Computed values

Q: What does DFT-PBEsol give for In₃As₂S in P3̄m1?
A: The density of states within about 0.2 eV of the Fermi level is 0.273 states/eV per atom.

Q: What does vdW-DF-cx give for NbZr₃N₄ in Pm3̄m?
A: The density of states within about 0.2 eV of the Fermi level is 0.399 states/eV per atom.